First-principles data

formula, symmetry, case, method, softest optical mode frequency at q = 0 (negative if unstable) [cm⁻¹]
trigonal ordered In0.5Ga0.5As0.5Sb0.5, "P3m1, no. 156", sheared by +1.5% between the [0001] and [1-100] axes, CHGNet 0.3.0 (machine-learned potential), 26.76
rhombohedral ordered Ga0.5Al0.5P, "R3m, no. 160", with the lattice vectors of GaAlAs2, GGA-PBE, 102.5
hcp Au, -, "+1% (11-20) biaxial strain, out-of-plane dimension fixed", SevenNet-l3i5 (machine-learned potential), 24.68
GaAlPSb, R3m, -3% biaxial strain in the (10-10) plane, PET-OMat-S (machine-learned potential), 55.94